DFT results

With r²SCAN, we obtain for SnTa<sub>3</sub>Se<sub>6</sub> (P6<sub>3</sub>/mcm, hexagonal) a Fermi-level density of states g(E<sub>F</sub>) in the presence of SOC of 0.30 per eV per atom.
Calculations on Ag<sub>2</sub>Au (Cm, monoclinic) with r²SCAN yield a Fermi-level density of states g(E<sub>F</sub>) in the presence of SOC of 0.26 per eV per atom.
With r²SCAN, we obtain for Sc<sub>8</sub>CoSn<sub>2</sub> (Immm, orthorhombic) a Fermi-level density of states g(E<sub>F</sub>) in the presence of SOC of 0.89 per eV per atom.
Calculations on Bi6SnO12 (R-3) with r²SCAN yield a Fermi-level density of states g(E<sub>F</sub>) in the presence of SOC of 0.46 per eV per atom.
With r²SCAN, we obtain for Pt<sub>4</sub>AuZn (P4/mmm, tetragonal) a Fermi-level density of states g(E<sub>F</sub>) in the presence of SOC of 0.64 per eV per atom.
With r²SCAN, we obtain for Ag3ZnSn (P21/m) a Fermi-level density of states g(E<sub>F</sub>) in the presence of SOC of 0.30 per eV per atom.
Calculations on TiBi (P63/mmc) with r²SCAN yield a Fermi-level density of states g(E<sub>F</sub>) in the presence of SOC of 0.75 per eV per atom.
With r²SCAN, we obtain for Sr<sub>2</sub>Pt<sub>6</sub>Ge<sub>3</sub> (P-62m, hexagonal) a Fermi-level density of states g(E<sub>F</sub>) in the presence of SOC of 0.38 per eV per atom.
With r²SCAN, we obtain for Co<sub>8</sub>IrS<sub>8</sub> (Fm-3m, cubic) a Fermi-level density of states g(E<sub>F</sub>) in the presence of SOC of 0.28 per eV per atom and an atomization energy per atom with SOC of 4.38 eV/atom.
With r²SCAN, we obtain for Ca6Pd5Au (Immm) a Fermi-level density of states g(E<sub>F</sub>) in the presence of SOC of 0.25 per eV per atom.
With r²SCAN, we obtain for ScSn5 (Cmmm) a Fermi-level density of states g(E<sub>F</sub>) in the presence of SOC of 0.59 per eV per atom.
With r²SCAN+rVV10, we obtain for PtRh<sub>3</sub>Se<sub>8</sub> (C2/m, monoclinic) a Fermi-level density of states g(E<sub>F</sub>) in the presence of SOC of 0.44 per eV per atom.